Calculated properties

With DFT (r2SCAN), we obtain for La2Pd2O5 (space group P42/m) a field gradient Vzz (La) of -6.98 ×10²¹ V/m², a field gradient's asymmetry (La) of 0.81, a quadrupole coupling size (La) of 34.8 MHz and a highest NQR line (La) of 6.93 MHz.
Calculations on Cr3Te2S2 (space group C2/m) with DFT (r2SCAN) yield a magnetic moment of 1.43 μB/atom.